| crystal | symmetry | system | theory | remark | maximum zone-center phonon frequency (no LO-TO splitting) [1/cm] |
|---|---|---|---|---|---|
| Nb$_4$Co | I4/m | - | DFT-r2SCAN | without LO-TO splitting | 257 |
| HgZn$_4$Te$_5$ | R3m | uniaxially strained by +1.5% along [1-100] | Stillinger-Weber (force field) | without LO-TO splitting | 274 |
| BaMgAsCl | P4/nmm | - | DFT-HSE06 | without LO-TO splitting | 287 |
| PBiO$_5$ | C2/c | - | PET-OMat-S (machine-learned potential) | without LO-TO splitting | 971 |
| Mg$_2$SSe | R-3m | - | PET-OMAD-S+D3(BJ) (machine-learned potential) | without LO-TO splitting | 350 |
| FrK3F4 | Cmmm | - | DFT-HSE06 | without LO-TO splitting | 270 |
| YAu$_2$Si$_2$ | I4/mmm | - | GAM | without LO-TO splitting | 519 |
| Sc$_4$Zr$_2$Bi$_2$ON | I4/mmm | - | DFT-HSE06 | without LO-TO splitting | 478 |
| NbRhCu4 | F-43m | at 3 GPa | PET-MAD-S 1.6 (machine-learned potential) | without LO-TO splitting | 402 |
| BeCN2 | I-4m2 | at 5 GPa | DFT-PBEsol | without LO-TO splitting | 2198 |
| Au$_2$P$_2$TeSe$_3$ | P1 | - | rVV10 | without LO-TO splitting | 422 |
| CsCd$_2$BO$_3$BrCl | R3 | - | Hartree-Fock | without LO-TO splitting | 1310 |
| Sn2HfO4 | P42/mbc | - | DFT-PBEsol | without LO-TO splitting | 645 |
| GaGeSb | P-3m1 | - | DFT-PBEsol | without LO-TO splitting | 243 |
| BaYAgTe3 | Cmcm | - | PET-OMAD-S (machine-learned potential) | without LO-TO splitting | 161 |
| Cd₂Sb₄SiSn | I-4 | - | DFT-r2SCAN | without LO-TO splitting | 322 |